Simulation summary

r2SCAN meta-GGA predicts that a-InGaZnO₄:H_i (charge -1, with H bonded to Ga at 1.57 Å, and 2.39 Å from the nearest O) (remark: a learned potential made the glass; this method's wavenumbers just missed their lab check) has a maximum harmonic vibrational wavenumber of H of 1862 cm⁻¹ and a Bader charge of the hydrogen atom of -0.44 e.